First-principles data

| crystal | symmetry | system | method | remark | result |
|---|---|---|---|---|---|
| gallium(III) nitride | P6_3mc, #186 | ordered alloy formed by replacing 1 out of every 8 Ga atoms with Fe, wurtzite structure, neutral Ga7FeN8 cell of symmetry P3m1, in tension along [0001], other stresses relaxed | HSE06 on r2SCAN geometries | not checked against measurements; earlier instabilities weren't tested | estimated ideal tensile strength σ_ideal at the r2SCAN peak-stress strain 34.5 GPa |
| gallium(III) arsenide | F-43m, #216 | under a constant hydrostatic tension of 2 GPa, in tension along [111], other stresses relaxed, stress and strain counted from the hydrostatic state | GGA-PBEsol | not checked against measurements | theoretical tensile strength, taken at the first true-stress peak 10.5 GPa; ε_eng at peak tensile stress 15 % |
| Si substituting for Mo at the Σ5 (310)[001] symmetric tilt grain boundary in bcc Mo | - | one Si atom per 0.31 nm² of boundary, pulled along its normal at 0 K with the lateral lattice held, 52-site bicrystal 5.2 Å across at its narrowest with boundaries 13 Å apart | GGA-PBEsol | not checked against measurements; usually a few % past an instability | maximum normal stress in a first-principles tensile test 30.0 GPa |
| AlN | P63mc | ordered alloy with Ga on 1 of 6 Al sites, wurtzite structure, neutral Al5GaN6 cell of symmetry P31m, in tension along [0001], other stresses relaxed | r²SCAN | not checked against measurements; earlier instabilities weren't tested | theoretical tensile strength, taken at the first true-stress peak 41.0 GPa; ε_eng at peak tensile stress 15 %; change in ideal tensile strength relative to the pure host -4.1 % |
| silicon | Fd-3m, #227 | ordered alloy formed by replacing 1 out of every 32 Si atoms with As, neutral Si31As cell of symmetry I-43m, in tension along [111], other stresses relaxed | r²SCAN | not checked against measurements; run without spin, though a magnetic state lies lower at the highest stress; earlier instabilities weren't tested | theoretical tensile strength, taken at the first true-stress peak 18.9 GPa; ε_eng at peak tensile stress 17.5 %; change in ideal tensile strength relative to the pure host -11.6 % |
| indium(III) phosphide | F-43m, #216 | under a constant hydrostatic tension of 2 GPa, in tension along [111], other stresses relaxed, stress and strain counted from the hydrostatic state | GGA-PBEsol | not checked against measurements | theoretical tensile strength, taken at the first true-stress peak 10.1 GPa; ε_eng at peak tensile stress 15 % |
| Zr substituting for Ni at the Σ9 (221)[1-10] symmetric tilt grain boundary in CsCl-type NiAl | - | one Zr atom per 0.25 nm² of boundary, pulled along its normal at 0 K with the lateral lattice held, 56-site bicrystal 4.0 Å across at its narrowest with boundaries 14 Å apart | GGA-PBEsol | not checked against measurements; a lower structure of the boundary may exist; a rearranged structure's, as it gave way in part first, so it may depend much on the loading steps; usually a few % past an instability | maximum normal stress in a first-principles tensile test 18.8 GPa |
| germanium | Fd-3m, #227 | ordered alloy formed by replacing 1 out of every 16 Ge atoms with Ti, neutral Ge15Ti cell of symmetry F-43m, in tension along [111], other stresses relaxed | GGA-PBEsol | not checked against measurements; earlier instabilities weren't tested | theoretical tensile strength, taken at the first true-stress peak 11.7 GPa; ε_eng at peak tensile stress 18.8 %; change in ideal tensile strength relative to the pure host -13.9 % |